Calculated properties

Within r²SCAN+rVV10, the potassium thallium vanadium selenide KTl2VSe4 (I-42m) is found to have a K_0 of 25 GPa.

Sc4AuGa3 intermetallic (P4/mmm) was studied in DFT (r2SCAN), where its N(E_F) equals 0.53 per eV per atom.

Within r²SCAN+rVV10, the cesium rubidium protactinium sulfide Cs2RbPaS4 (P2/m) is found to have a conduction-band density-of-states effective mass of 13 m₀, an effective conduction band density of states (300 K) of 1.1e+21 cm^-3, a CB1–CB2 separation of 0.00 eV, an effective mass of holes of 1.3 m₀, a hole density-of-states effective mass of 1.5 m₀ and an effective density of states in the valence band at room temperature of 4.4e+19 cm^-3.

Within DFT (r2SCAN), Fe6CoPt5 intermetallic (Immm) is found to have an average QTAIM atomic volume of Fe of 10.2 Å3, an average QTAIM atomic volume of Co of 11.7 Å3 and an average QTAIM atomic volume of Pt of 18.0 Å3.

Zr2Pd4ZnAl intermetallic (P-3m1) was studied in DFT (r2SCAN), where its resistivity × MFP, worst axis equals 14.2 ×10⁻¹⁶ Ω m².

Within DFT (r2SCAN), Mn5Pt6Ga intermetallic (Immm) is found to have a resistivity × MFP, worst axis of 30.8 ×10⁻¹⁶ Ω m² and a degree of spin polarization of the current of -4 %.

Within r²SCAN+rVV10, C32H34B2N4O4 (P-1) is found to have a conduction-band density-of-states effective mass of 6.3 m₀, an effective conduction band density of states (300 K) of 4e+20 cm^-3, a CB1–CB2 separation of 1.97 eV, an effective mass of holes of 7.8 m₀, a hole density-of-states effective mass of 6.8 m₀ and an effective density of states in the valence band at room temperature of 4.5e+20 cm^-3.

the calcium titanium ruthenium oxide Ca2TiRuO6 (P2_1/c) was studied in DFT (r2SCAN), where its density equals 4.80 g cm⁻³.